Cu2Cr3TiSe8 in R-3m; r²SCAN; resistivity times mean free path along worst axis 43.2 ×10⁻¹⁶ Ω m²; spin polarisation of current 26 %
PdSb in P2_1/m; r²SCAN; resistivity times mean free path along worst axis 13.7 ×10⁻¹⁶ Ω m²
SrAuZn2Sn in I4mm; r²SCAN; resistivity times mean free path along worst axis 16.6 ×10⁻¹⁶ Ω m²
Ba3Y4Te8 in C2/m; r²SCAN+rVV10; resistivity times mean free path along worst axis 43.1 ×10⁻¹⁶ Ω m²
NaBa3PdO6 in R-3c; r²SCAN; resistivity times mean free path along worst axis 71.9 ×10⁻¹⁶ Ω m²; spin polarisation of current -99 %
Sc5AsP4 in I4/m; r²SCAN; resistivity times mean free path along worst axis 51.0 ×10⁻¹⁶ Ω m²
PrCuIn in P-62m; r²SCAN; resistivity times mean free path along worst axis 35.8 ×10⁻¹⁶ Ω m²
Zr3Ru5Si2 in P4/mbm; r²SCAN; resistivity times mean free path along worst axis 92.6 ×10⁻¹⁶ Ω m²